First-principles data

vdW-DF3-opt2 predicts that WTiSe3Te (space group P3m1) has a DOS within ~0.4 eV of EF of 0.425 states/eV per atom. r2SCAN+rVV10 predicts that FeSi (iron silicide) (space group Pm-3m, cubic) (remark: doubtful: the average over energy may be far from the value at the Fermi level itself, and can even change the other way) has a DOS within ~0.4 eV of EF of 0.504 states/eV per atom.